LiAg3Bi2O6 (C2) was studied in DFT-r2SCAN, where its density ρ equals 7.47 g/cm3, its energy above the convex hull of competing phases equals 17 meV/atom and its cohesion energy equals 3.53 eV/atom.
Cs2Cr3P3 (Amm2) was studied in r²SCAN+rVV10, where its volume per atom equals 25 A^3/atom.
RuAs (ruthenium arsenide) (Pnma) was studied in DFT-r2SCAN, where its density ρ equals 9.60 g/cm3, its energy above the convex hull of competing phases equals 32 meV/atom, its cohesion energy equals 4.89 eV/atom and its total DOS at the Fermi energy equals 0.18 per eV per atom.
MnMoSCl3 (C2/c) was studied in r²SCAN+U, where its net magnetization equals 0.0 Bohr magnetons per atom.
Sr2CoH5 (I4mm) was studied in DFT-PBE, where its density ρ equals 3.82 g/cm3, its energy above the convex hull of competing phases equals 21 meV/atom and its cohesion energy equals 2.91 eV/atom.
EuSn (Cmcm) was studied in DFT-r2SCAN, where its shear modulus equals 25 GPa and its E equals 62 GPa.
Ba2NF (Cccm) was studied in DFT-HSE06, where its calculated band-gap energy equals 1.2 eV.
Within DFT-r2SCAN, Eu2(CN2)F2 (I4/mmm) is found to have a volume per atom of 15 A^3/atom.